Simulation summary

LAK on r²SCAN geometries run on Mg-doped InAs (F-43m, 2.8×10²⁰ cm⁻³, 1.56% of In sites substituted), periodically repeated neutral impurity, at the pure host's r2SCAN+rVV10 lattice constants, SOC not included (remark: not checked against measurements) finished: band velocity relative to the undoped band's (corrected for the array's band folding, at the Fermi surface) = 0.98, spectral weight kept by the unfolded band (at the Fermi surface) = 99 %, share of the band on Mg (at the Fermi surface) = 0.2 %, share of the band on the replaced atom before doping (at the Fermi surface) = 0.4 %
DFT-r2SCAN run on Al-doped 3C-SiC (F-43m, 7.6×10²⁰ cm⁻³, 1.56% of C sites substituted), periodically repeated neutral dopants, lattice constants fixed at the undoped r2SCAN values, no SOC (remark: not checked against measurements) finished: band velocity relative to the undoped band's (corrected for the array's band folding, valence band, at the level that one hole per dopant would reach) = 0.86, spectral weight kept by the unfolded band (valence band, at the level that one hole per dopant would reach) = 80 %, share of the band on Al (valence band, at the level that one hole per dopant would reach) = 0.5 %, share of the band on the replaced atom before doping (valence band, at the level that one hole per dopant would reach) = 1.1 %
TASK on r²SCAN geometries run on Se-doped InAs (F-43m, 2.8×10²⁰ cm⁻³, 1.56% of As sites substituted), periodically repeated neutral impurity, at the pure host's r2SCAN+rVV10 lattice constants, SOC not included (remark: not checked against measurements) finished: band velocity relative to the undoped band's (corrected for the array's band folding, at the Fermi surface) = 0.99, spectral weight kept by the unfolded band (at the Fermi surface) = 98 %, share of the band on Se (at the Fermi surface) = 1.8 %, share of the band on the replaced atom before doping (at the Fermi surface) = 0.7 %
LAK on r²SCAN geometries run on P63mc ZnO containing 1.2×10²¹ cm⁻³ of Se_O substitutional defects (2.78% of O sites), periodically repeated neutral dopants, lattice constants fixed at the undoped r2SCAN values, no SOC (remark: not checked against measurements) finished: band velocity relative to the undoped band's (corrected for the array's band folding, conduction band, at the level that one electron per dopant would reach) = 1.01, spectral weight kept by the unfolded band (conduction band, at the level that one electron per dopant would reach) = 95 %, share of the band on Se (conduction band, at the level that one electron per dopant would reach) = 1.8 %, share of the band on the replaced atom before doping (conduction band, at the level that one electron per dopant would reach) = 1.5 %
LAK on r²SCAN geometries run on Ga-doped 4H-SiC (P6₃mc, 1.0×10²¹ cm⁻³, 2.08% of C sites substituted), neutral impurity under periodic boundary conditions, hexagonal-layer site surrounded by 4 Si, site-symmetry group 3m, cell held at the undoped r2SCAN lattice, without spin-orbit coupling (remark: not checked against measurements; another form is close in energy, and other methods may prefer it) finished: band velocity relative to the undoped band's (corrected for the array's band folding, valence band, at the level that one hole per dopant would reach) = 0.78, spectral weight kept by the unfolded band (valence band, at the level that one hole per dopant would reach) = 73 %, share of the band on Ga (valence band, at the level that one hole per dopant would reach) = 1.1 %, share of the band on the replaced atom before doping (valence band, at the level that one hole per dopant would reach) = 1.6 %
DFT-r2SCAN run on Ge (Fd-3m) with Al on 1.85% of the Ge sites (8.1×10²⁰ cm⁻³), periodic array of neutral dopants, at the undoped r2SCAN lattice, no spin-orbit coupling, conduction band edge taken at L (remark: not checked against measurements) finished: band velocity relative to the undoped band's (corrected for the array's band folding, at the Fermi surface) = 0.99, spectral weight kept by the unfolded band (at the Fermi surface) = 96 %, share of the band on Al (at the Fermi surface) = 2.1 %, share of the band on the replaced atom before doping (at the Fermi surface) = 1.9 %
HSE06 on r²SCAN geometries run on 3C-SiC (F-43m) with Bi on 1.56% of the C sites (7.6×10²⁰ cm⁻³), periodic array of neutral dopants, at the undoped r2SCAN lattice, no spin-orbit coupling (remark: not checked against measurements) finished: band velocity relative to the undoped band's (corrected for the array's band folding, at the Fermi surface) = 1.04, spectral weight kept by the unfolded band (at the Fermi surface) = 77 %, share of the band on Bi (at the Fermi surface) = 3.9 %, share of the band on the replaced atom before doping (at the Fermi surface) = 0.4 %
HSE06 on r²SCAN geometries run on S-doped β-Ga2O3 (C2/m, 2.78% of O sites substituted, 1.6×10²¹ cm⁻³), periodic array of neutral dopants, site beside 3 Ga (1 of them tetrahedral), at the undoped r2SCAN lattice, no spin-orbit coupling (remark: not checked against measurements) finished: band velocity relative to the undoped band's (corrected for the array's band folding, conduction band, at the level that one electron per dopant would reach) = 1.01, spectral weight kept by the unfolded band (conduction band, at the level that one electron per dopant would reach) = 96 %, share of the band on S (conduction band, at the level that one electron per dopant would reach) = 1.8 %, share of the band on the replaced atom before doping (conduction band, at the level that one electron per dopant would reach) = 1.5 %
TASK on r²SCAN geometries run on Al-doped 3C-SiC (F-43m) with 6.25% of the Si sites substituted (3.0×10²¹ cm⁻³), periodically repeated neutral dopants, lattice constants fixed at the undoped r2SCAN values, no SOC (remark: not checked against measurements) finished: band velocity relative to the undoped band's (corrected for the array's band folding, at the Fermi surface) = 0.94, spectral weight kept by the unfolded band (at the Fermi surface) = 80 %, share of the band on Al (at the Fermi surface) = 3.9 %, share of the band on the replaced atom before doping (at the Fermi surface) = 1.7 %
LAK on r²SCAN geometries run on 3C-SiC (F-43m) with Bi on 3.12% of the C sites (1.5×10²¹ cm⁻³), periodic array of neutral dopants, at the undoped r2SCAN lattice, no spin-orbit coupling (remark: not checked against measurements; the mass is rough, as the band is strongly mixed) finished: band velocity relative to the undoped band's (corrected for the array's band folding, at the Fermi surface) = 1.05
LAK on r²SCAN geometries run on Al-doped 3C-SiC (F-43m) with 3.7% of the Si sites substituted (1.8×10²¹ cm⁻³), periodically repeated neutral dopants, lattice constants fixed at the undoped r2SCAN values, no SOC (remark: not checked against measurements) finished: band velocity relative to the undoped band's (corrected for the array's band folding, at the Fermi surface) = 0.90, spectral weight kept by the unfolded band (at the Fermi surface) = 85 %, share of the band on Al (at the Fermi surface) = 3.8 %, share of the band on the replaced atom before doping (at the Fermi surface) = 1.0 %
HSE06 on r²SCAN geometries run on P42/mnm SnO2 with [Ti_Sn] = 1.7×10²¹ cm⁻³ (6.25% of Sn sites), periodically repeated neutral dopants, lattice constants fixed at the undoped r2SCAN values, no SOC (remark: not checked against measurements) finished: band velocity relative to the undoped band's (corrected for the array's band folding, conduction band, at the level that one electron per dopant would reach) = 0.90, spectral weight kept by the unfolded band (conduction band, at the level that one electron per dopant would reach) = 69 %, share of the band on Ti (conduction band, at the level that one electron per dopant would reach) = 17 %, share of the band on the replaced atom before doping (conduction band, at the level that one electron per dopant would reach) = 3.3 %